Computed values

## Mg3Al2Se6 (R3), neutral Al-on-Mg antisite, 33-atom cell
r2SCAN meta-GGA results
mean radial shift ⟨Δr⟩ of the defect's first neighbours (negative if inward): -0.047 angstrom
greatest distance moved by any host atom: 0.405 angstrom

## In5Ga2Sb7 (F222)
DFT-LDA results
N(E) within ~0.4 eV of EF: 0.435 states/eV per atom

## La6Bi2AsTe3 (P-1), neutral Vac_{Te} defect (site 1 of 2), 36 atoms/cell
r2SCAN meta-GGA results
N(E) within ~0.4 eV of EF: 0.514 states/eV per atom

## MgAlInSnO6 (R3)
DD-r2SCANH results
theoretical band gap: 5.5 eV